First-principles data

the orthorhombic SnCu2S2Se(110) surface [Cmc21] (5.8 Å thick) was studied in PBEsol, where its CBM depth below vacuum equals 4.49 eV.
A neutral missing tin atom (VSn) (site 2 of 3) in tetragonal Sn4Rh3InSr2 [P-4m2] (30-atom supercell) was studied in r2SCAN, where its DOS near E_F (about ±0.4 eV) equals 0.583 states/eV per atom.
Within PBEsol, a neutral missing fluorine atom (VF) (3-fold site) in cotunnite-type MnF2 (in the manganese-rich limit, using a cell of 24 atoms) (remark: not the ground state) is found to have a formation enthalpy of 1.65 eV.
Within r2SCANh, a bismuth-on-arsenic substitution (BiAs) in trigonal Ge2As2Te5 [P-3m1] (1 of 8 replaced) is found to have a computed width of the largest electronic gap close to E_F of 0.624 eV and a computed HOMO-LUMO energy gap ΔE_HL of 0.624 eV.
Within r2SCAN+SOC, tetragonal Pt5Y4Ca [P4/mmm] (remark: doubtful: it includes the strain energy of another functional's geometry) is found to have a ΔE_f of -1.19 eV atom⁻¹.
the rhombohedral AlZnAsS(11-20) surface [R3m] (5.9 Å thick) was studied in HSE06, where its IP equals 6.04 eV.
hexagonal Mn6Ge2P [P-62m] was studied in LDA (remark: doubtful: the result may owe much to the strain of another method's geometry), where its net magnetic moment μ equals 1.81 μB per atom.
Within SCAN+rVV10, the bcc Ta(001) surface (11.5 Å thick) (remark: doubtful: it includes the strain energy of another functional's geometry) is found to have a surface energy σ of 2.92 J m-2. Experiment gives Ta (Im-3m) a mean surface energy of 2.5 J/m² (solid-vapor, at the melting point).
A bromine-on-selenium substitution (BrSe) (next to 1 Ag and 3 Pt) in monoclinic AgPt2Se4 [P2/m] (1 of 16 replaced) was studied in LDA (remark: doubtful: it includes the strain energy of another functional's geometry), where its substitution energy E_sub equals 0.54 eV.
hexagonal Ga2Pt3Sr [P6/mmm] was studied in HSE12+SOC, where its computed band gap equals 0.00 eV.
Within LMBJ, orthorhombic Cd5S3Te2 [Imm2] is found to have an electron effective mass of 0.20 m_0.
rutile HfO2 was studied in r2SCAN (remark: doubtful: two programs disagree under PBEsol), where its bulk modulus B_0 equals 227 GPa. In the lab, HfO2 (PbCl2 type, Pnma) shows a bulk modulus of 340 GPa.